Q: What does r2SCAN+rVV10 give for the (110) surface of In5As3S3 in Pmm2 (ending in half a plane of In over S)?
A: The calculated surface band gap is 0.64 eV.

Q: What does r2SCAN+U give for the (001) surface of ScVO3 in Pnma (ending in 2 O over O)?
A: The site-projected magnetic moment of the outermost V atoms is 1.41 μB.

Q: What does DFT-r2SCAN give for a (001) slab of MnGaAl in P42/mmc, No. 131 (outermost layer Mn, subsurface GaAl and, on the other side, outermost layer GaAl, subsurface Mn)?
A: The mean E_surf is 1.68 J m-2 and the average isotropic surface stress (positive = tensile) is 1.0 N/m.

Q: What does DFT-r2SCAN give for a (11-20) slab of Zr6CoAs2 in P-62m, No. 189 (outermost layer Zr, subsurface 2 Zr and, on the other side, outermost layer 2 Zr, subsurface CoAs2)?
A: The mean E_surf is 1.65 J m-2 and the average isotropic surface stress (positive = tensile) is 1.6 N/m.

Task: estimate the r2SCAN with HSE06 band edges result for a substitutional Y impurity at the Sr site (Y_Sr) in Sr2(NO3)(OH)3 in P-62m, No. 189 (assuming phase equilibrium with the bulk decomposition products) (remark: further charges may be stable).
Answer: defect formation energy ΔHD,q (q = +1, EF = EV) -1.47 eV

Q: What does DFT-r2SCAN give for a (001) slab of ScRhO3 in P21/c, No. 14 (outermost layer a half-occupied layer of O, subsurface Sc, Sc, 2 O, 2 O, 4 Rh, 2 O, 2 O, Sc, Sc and 4 O)?
A: The energy of occupied surface states above the valence band maximum is 0.35 eV, the surface LUMO depth below the bulk conduction band minimum is 0.98 eV and the azimuthally averaged tensile surface stress is 0.0 N/m.

Task: estimate the r2SCAN with HSE06 band edges result for an O interstitial (O_i) in zinc diselenite in Pbcn, No. 60 (remark: further charges may be stable).
Answer: unpaired-spin count for q = 0 0.00, unpaired-spin count for q = -1 1 and unpaired-spin count for q = -2 0.00

Task: estimate the r2SCAN with HSE06 band edges result for a vacant Sr site (Va_Sr) in SrZn2(AsO4)2 in P21/c, No. 14 (remark: further charges may be stable).
Answer: luminescence band width at 300 K for capture of an electron by the defect with charge -1 0.71 eV

Q: What does DFT-r2SCAN give for the (111) surface of cubic ZrO2 in Fm-3m (ending in O over Zr)?
A: The outward shift δz of outer O atoms with respect to mid-slab is 0.01 angstrom.

Experimentally, Al2O3 (sapphire, R-3c) has a defect level above the valence band of 0.7 eV (single crystal, for Mg, 220 to 300 K, acceptor, thermal energy to free trapped hole, compensated crystals after UV excitation, thermal recombination kinetics).
Q: What does r2SCAN with HSE06 band edges give for a substitutional Mg impurity at the Al site (Mg_Al) in sapphire (aluminium oxide) (remark: further charges may be stable)?
A: The ε(0/-1) − Ev is 1.60 eV and the Ec − ε(0/-1) is 6.49 eV.

Task: estimate the DFT-r2SCAN result for a (001) slab of B19 TiPd in Pmma, No. 51 (outermost layer Ti, subsurface Pd).
Answer: outward shift δz of outer Ti atoms with respect to mid-slab -0.14 angstrom

Task: estimate the DFT-r2SCAN result for dilute-limit Mo incorporation in face-centered cubic gold (remark: it replaces Au).
Answer: solution energy referenced to the solute's elemental chemical potential 1.28 eV, solution energy at the solubility limit 1.28 eV, volume change -0.1 Å³ per solute atom, magnetic moment of the solute atom 2.3 μB and vacancy–solute binding energy at the most strongly binding neighbor site -0.16 eV

Task: estimate the r2SCAN with HSE06 band edges result for antisite Si on the B sublattice (Si_B) in Ba3Si2B6O16 in P-1, No. 2 (site multiplicity 2, Wyckoff letter i, coordinates 0.32, 0.76, 0.3).
Answer: zero-phonon line (ZPL) for hole capture at q = -2 6.75 eV, relaxation energy for hole capture in charge state -2 1.09 eV, average phonon energy for hole capture in charge state -2 86 meV, lower bound on the HR factor for hole capture at charge -2 12.6, classical energy barrier for hole capture by multiphonon emission at charge -2 7.35 eV and PL band maximum ħω_max for radiative capture of a VBM hole in charge state -2 5.66 eV

Task: estimate the r2SCAN with HSE06 band edges result for a substitutional Ti impurity at the Ta site (Ti_Ta) in M'-lutetium orthotantalate in P2/c, No. 13 (in the growth regime where the defect forms most readily).
Answer: defect formation energy E^f for a mid-gap Fermi level -0.17 eV

Task: estimate the DFT-HSE06 result for C on P's site in Ga4AsP3 in P-43m.
Answer: ε(0/-1) − Ev 0.05 eV and Ec − ε(0/-1) 1.89 eV

Q: What does DFT-r2SCAN give for a (001) slab of Ag2ZnF5 in Cc, No. 9 (outermost layer F, subsurface Ag, from the bulk band edges)?
A: The EA is 6.99 eV.

Q: What does r2SCAN with HSE06 band edges give for Bi on Ba's site in BaBi2B4O10 in P21/c (remark: further charges may be stable)?
A: The ε(+1/0) − Ev is 2.83 eV and the Ec − ε(+1/0) is 1.86 eV.

Task: estimate the DFT-HSE06 result for a vacant Ca site (Va_Ca) in calcium scandium oxide in Fd-3m, No. 227.
Answer: ε(+4/+3) − Ev 1.14 eV, Ec − ε(+4/+3) 4.43 eV, ε(-1/-2) − Ev 1.38 eV and Ec − ε(-1/-2) 4.19 eV

Task: estimate the r2SCAN+rVV10 with HSE06 band edges result for a substitutional As impurity at the Se site (As_Se) in AgGaP2Se6 in P-31c, No. 163.
Answer: emission bandwidth at 300 K for hole capture by a center of charge -1 0.26 eV

Task: estimate the DFT-HSE06 result for the vacancy-Y pair (Va_O–Y_Ti) in anatase titania in I41/amd, No. 141 (remark: Y_Ti–v_O(+1) is lower with its parts further apart; shallow levels aren't counted).
Answer: minimum stable defect charge q 1 e

Q: What does r2SCAN+rVV10 give for a (10-11) slab of Ba3GdInS6 in R-3c, No. 167 (outermost layer a half-occupied layer of In, subsurface S)?
A: The surface energy is 0.95 J m-2.

Q: What does DFT-r2SCAN give for a (001) slab of manganese aluminum in Pmma, No. 51 (outermost layer Al, subsurface 2 Mn)?
A: The work function φ is 4.66 eV.

Task: estimate the DFT-HSE06 result for a (110) slab of Al4SnO7 in Pmn21, No. 31 (outermost layer O, subsurface Sn, from the bulk band edges).
Answer: EA 2.26 eV

Q: What does DFT-r2SCAN give for a (100) slab of Pd5AlGe in P4/mmm, No. 123 (outermost layer Pd3Ge, subsurface Pd2Al)?
A: The work function φ is 4.83 eV.

Task: estimate the r2SCAN with HSE06 band edges result for interstitial H in Mg6TiO8 in Fm-3m.
Answer: emission bandwidth at 300 K for hole capture by a center of charge 0 0.65 eV

Task: estimate the r2SCAN with HSE06 band edges result for antisite S on the As sublattice (S_As) in trisodium trithioarsenite in P213, No. 198.
Answer: zero-phonon line (ZPL) for hole capture at q = 0 1.74 eV, relaxation energy for hole capture in charge state 0 1.35 eV, average phonon energy for hole capture in charge state 0 18 meV, lower bound on the HR factor for hole capture at charge 0 74.4 and classical energy barrier for hole capture by multiphonon emission at charge 0 0.03 eV

Q: What does DFT-r2SCAN give for a (130) slab of BiCuSF2 in Cmcm, No. 63 (outermost layer S, subsurface Bi, from the bulk band edges)?
A: The ionization potential is 5.52 eV.

Task: estimate the r2SCAN+rVV10 result for a (100) slab of zinc bis(trifluoromethylsulfonyl)imide in P21/c, No. 14 (outermost layer F, subsurface F).
Answer: outward shift δz of outer F atoms with respect to mid-slab 0.03 angstrom

Q: What does r2SCAN+rVV10 give for Ba4PdAu in C2/c, No. 15?
A: The interlayer distance in the bulk crystal is 9.14 angstrom and the shortest interatomic distance between layers is 4.61 angstrom.

Task: estimate the r2SCAN with HSE06 band edges result for a vacant O site (Va_O) in Ba3SrSb2O9 in P-1, No. 2 (2i site, fractional coordinates 0.05, 0.56, 0.23, growth regime where this defect forms most readily) (remark: further charges may be stable).
Answer: defect formation energy ΔHD,q (q = +2, EF = EV) -4.64 eV, defect formation energy ΔHD,q (q = +1, EF = EV) -1.45 eV and defect formation energy ΔHD,q (q = 0, EF = EV) 1.05 eV

Task: estimate the r2SCAN with HSE06 band edges result for a vacant Mg site (Va_Mg) in antifluorite dimagnesium stannide in Fm-3m, No. 225 (in the growth regime where the defect forms most readily).
Answer: defect formation energy ΔHD,q (q = 0, EF = EV) 1.15 eV, defect formation energy ΔHD,q (q = -1, EF = EV) 1.16 eV and defect formation energy ΔHD,q (q = -2, EF = EV) 1.22 eV

Task: estimate the DFT-r2SCAN result for a (001) slab of barium metatantalate in Pmma, No. 51 (outermost layer a half-occupied layer of O, subsurface O).
Answer: outward shift δz of outer O atoms with respect to mid-slab 0.08 angstrom